1. trigonal BaLaAu2Ge2 [P-3m1]: PBE energy of formation -0.8 eV/atom